BiCmO₂Cl₂ [#99] by DFT-r2SCAN → electron effective mass for density of states calculations 0.33 m0, Nc at 300 K 4.7e+18 cm^-3, energy of the next same-spin conduction band above the lowest conduction band 1.23 eV, mh 3.5 m0, density of states effective mass of holes 9.1 m0, effective density of states in the valence band at 300 K 6.8e+20 cm^-3
NiCo₂W [#123] by DFT-r2SCAN → colour parameter L* 85, colour parameter a* 0.00, CIELAB b* 0.00, chroma C* 0.00
CuPtTi₂ [#139] by DFT-r2SCAN → average Bader charge of Ti 1.27 e, average Bader charge of Pt -1.91 e, average Bader charge of Cu -0.62 e
LiCaGa4 [P-6m2] by DFT-r2SCAN → reflectivity for light of wavelength 450 nm 57 %, reflectivity for light of wavelength 550 nm 56 %, reflectivity for light of wavelength 633 nm 58 %, reflectivity for light of wavelength 650 nm 57 %
ScBr3 [R-3] by r2SCAN+rVV10 → effective mass of electrons 3.90 m0
Ba₃BO₃Br₃ [#2] by r2SCAN+rVV10 → hydrostatic pressure coefficient of the energy gap 74.3 meV/GPa, theoretical derivative of the band gap with respect to ln V -2.71 eV, theoretical rate of change of the minimum vertical gap with the natural logarithm of volume -2.66 eV, bulk modulus −V(∂P/∂V) 36.4 GPa
Tl₂S [#157] by r2SCAN+rVV10 → energy spacing of the two uppermost valence bands 0.00 eV
Rh₁₂Mg₂P₇ [#174] by DFT-r2SCAN → intraband plasma frequency 2.05 eV, rms Fermi velocity ⟨v_F²⟩^(1/2) 2.32 ×10⁵ m/s, resistivity–mean free path product (ρλ) 31.9 ×10⁻¹⁶ Ω m², ħω_p,min 1.52 eV, ωp,max 2.81 eV, product of resistivity and electron mean free path along the most favourable axis 17.4 ×10⁻¹⁶ Ω m²
Tc₂SrBa₃N₆ [#164] by DFT-r2SCAN → valence-band hole effective mass within the ab plane 7.0 m0, mh* along c 1.1 m0
La₄OS₄Cl₂ [#36] by DFT-r2SCAN → effective mass of electrons 2.80 m0
La3Ag2Al7 [R-3m] by DFT-r2SCAN → average Bader charge of La 1.22 e, average Bader charge of Ag -1.35 e, average Bader charge of Al -0.14 e
AuRuHf₂ [#123] by DFT-r2SCAN → Fermi-level density of states 0.61 per eV per atom